crystal  system  theory  remark  isotropic ²⁹Si hyperfine coupling a [MHz]  axial ²⁹Si hyperfine coupling b (A∥ = a + 2b) [MHz]
diamond cubic Si  point defect Hf(i), charge 0, spin 1, about C3v symmetry, nucleus: Si with 4 Si at 2.32 to 2.49 Å and 1 Hf at 2.47 Å, 2.47 Å from the atom with the most spin  PBEsol on HSE06 geometries  the ground state is unsure; sensitive to the k-mesh; the isotropic part lacks core polarization  3.02  0.02